Computed values

Sr3Ga2O6 [P2_1/c], carriers: electrons by HSE06 hybrid DFT → minimum vertical separation between the two lowest conduction bands near the CBM (HSE06, up to 5 eV) 1.06 eV
In2MoO6 [P4_2/mnm] by HSE06 hybrid DFT → minimum vertical separation between the two lowest conduction bands near the CBM (HSE06, up to 5 eV) 1.26 eV
Bi3InO6 [Cmc2_1] by HSE06 hybrid DFT → minimum vertical separation between the two lowest conduction bands near the CBM (HSE06, up to 5 eV) 0.42 eV
cubic double perovskite Ba2ScTaO6 by HSE06 hybrid DFT → minimum vertical separation between the two lowest conduction bands near the CBM (HSE06, up to 5 eV) 0.00 eV